{"formula": "La4Pt4SbAs3", "sg": "Imm2", "xc": "hybrid DFT (HSE06)", "remark": "doubtful: the cell and its end members may not have kept one structure", "alloy formation enthalpy from the P63/mmc parent compounds LaPtAs and LaPtSb [meV/atom]": 9.946}